{"formula": "CoPdGa2", "sg": "Fm-3m, No. 225", "case": "double counting: fixed, bands: pbesol, kelvin: 600", "xc": "PBEsol+DMFT at 600 K with a fixed double counting, paramagnetic", "paramagnet's gap by DMFT [eV]": 0.0, "mass enhancement by DMFT": 1.90, "electronic heat capacity coefficient γ by DMFT, per formula unit [mJ/(mol K²)]": 18.6, "paramagnet's largest lasting local moment along one axis by DMFT [μB]": 0.62, "largest instantaneous local moment along one axis by DMFT [μB]": 1.46}